First-principles data

[AM05] Ta2Co (#140), Ir substitutional on Co (Ir_Co), sublattice concentration 1/8 (remark: doubtful: it includes the strain energy of another functional's geometry): substitution energy = -0.4 eV
[HSE03] FePt5 (#189), (10-10) surface, film 8.2 angstroms in thickness (remark: doubtful: it includes the strain energy of another functional's geometry): surface energy = 2.1 J/m2
[AK13] SnSi11 (Pm): calculated widest gap near the Fermi level = 1.126 eV, calculated gap between filled and empty levels = 1.126 eV
[GGA-PBEsol] TiRuPtAl (#99): lowest optical phonon at the zone centre (negative if imaginary) = 127.1 cm⁻¹
[GFN1-xTB (tight binding)] Zr5S8 (#166) (remark: doubtful: it relaxed to a cell whose proportions differ from the given one's by over 8%): density of states within about 0.4 eV of the Fermi level = 2.400 states/eV per atom
[PET-MAD-S 1.6 (machine-learned potential)] ordered Ba0.25Sr0.75InP (#107): volume = 30 Å³/atom
[evGW0@r2SCAN] H3GaNF3 (#5), Al substitutional on Ga (Al_Ga), sublattice concentration 1/6 (remark: doubtful: the cells may differ in a second way, such as a distortion that only some of them made, so their differences needn't come from the stated change): calculated widest gap near the Fermi level = 10.33 eV, calculated gap between filled and empty levels = 10.33 eV
[HSE] CrRu3 (#194): calculated band gap = 0.0 eV
[GGA-PBEsol] Ni5Pt4 (#139): net moment = 0.5 μB/atom
[DD-RSH-CAM] FeAsO4 (ferric arsenate) (#5), Co substitutional on Fe (Co_Fe), sublattice concentration 1/4: calculated gap between filled and empty levels = 6.899 eV, net spin moment of the cell = 1 μB, largest spin moment on one atom = 4.282 μB
[r²SCAN] Sr2Ga2Ge (#12), (010) surface, film 6.3 angstroms in thickness: mean distance to the nearest neighbour = 2.775 Å, distance between the film's outermost nuclei = 4.469 Å, shortest distance between two atoms = 2.420 Å
[HSE] stannite Cu2ZnGeSe4 (I-42m), Li substituting for Cu, 1 in 8: calculated widest gap near the Fermi level = 1.006 eV, calculated gap between filled and empty levels = 1.006 eV; vs measured: undoped Cu2ZnGeSe4 (phase not stated): band gap = 1.6 eV (direct)
[r2SCAN+D3(BJ)-ATM+SOC] Bi2SSe2 (#12): volume = 28 Å³/atom
[r2SCAN+SOC] CuPS (Pnma), C substituting for P, 1 in 8 (remark: doubtful: it includes the strain energy of another functional's geometry): substitution energy = 2.3 eV
[HSE] Ag2HgGeSeTe3 (Cm), (010) surface, 8.9 Å film: electron affinity = 4.2 eV
[PET-OMat-S (machine-learned potential)] Ti8Ta2Rh (#2), Nb substitutional on Ti (Nb_Ti) (next to 1 Rh, 1 Ta and 9 Ti), sublattice concentration 1/24: substitution energy = 0.1 eV
[HISS] Zr3PdZn2 (P4/mmm), (110) surface, 9.4 Å film: calculated band gap = 0.0 eV
[r2SCAN+rVV10] galena (lead sulfide) (#225), Sb substitutional on S (Sb_S), 25% Sb doping: change in volume per atom = 9.168 %
[GGA-PBEsol] Ni4Cu3Zn (#139): lowest optical phonon at the zone centre (negative if imaginary) = 111.3 cm⁻¹
[LDA] Cs4AgI3 (Cmmm), Hg substituting for Ag, 1 in 4 (remark: doubtful): calculated widest gap near the Fermi level = 1.812 eV
[GGA-PBEsol] Sc5IrPt4 (#123), neutral Sc vacancy (V_Sc) (site 2 of 3), 40-site supercell, all Δμ = 0 relative to the elemental phases (remark: doubtful): defect formation energy = 2.9 eV
[GGA-PBEsol] Mg6Pd2Zn (P-3m1): density of states within about 0.4 eV of the Fermi level = 0.301 states/eV per atom
[DD-PBE0] scandium aluminate perovskite (#62), As substitutional on Al (As_Al), sublattice concentration 1/8: calculated widest gap near the Fermi level = 4.719 eV, calculated gap between filled and empty levels = 4.719 eV
[LDA] ordered In0.6Al0.4As0.8Sb0.2 (#5), Zn substitutional on Al (Zn_Al) (next to 4 As), sublattice concentration 1/6 (remark: doubtful: it includes the strain energy of another functional's geometry): substitution energy = 1.0 eV
[HSE] zircon-type lutetium orthovanadate, (100) surface, film 7.0 angstroms in thickness: calculated smallest direct gap = 4.954 eV; vs measured: bulk LuVO4 (I41/amd): band gap = 3.8 eV (single crystal)
[r2SCAN+D3(BJ)] MgTiZn2 (#225), (110) surface, film 11.1 angstroms in thickness: surface energy = 1.6 J/m2
[AM05] Ta6FeAl2 (P-62m) (remark: doubtful: it includes the strain energy of another functional's geometry): energy of formation = -0.2 eV/atom
[GGA-PBEsol] MgFe6Ge4 (#166), (0001) surface, film 6.5 angstroms in thickness: net moment = 1.0 μB/atom
[HSEsol] Sc2Mn3Al (#166), neutral Al vacancy (V_Al), calculated in a cell of 24 atoms: density of states within about 0.4 eV of the Fermi level = 0.543 states/eV per atom
[HSE] K2LiAs (Cmcm), neutral K vacancy, 32-atom cell, from the pure elements (remark: doubtful: it includes the strain energy of another functional's geometry): defect formation energy = 1.6 eV
[GGA-PBEsol] tetragonal CsAuBr3 perovskite (I4/mmm), (100) surface, 15.3 Å film: ionization energy = 6.1 eV
[PBEsol+SOC] BeOsSi (#107) (remark: doubtful: it includes the strain energy of another functional's geometry): energy of formation = -0.5 eV/atom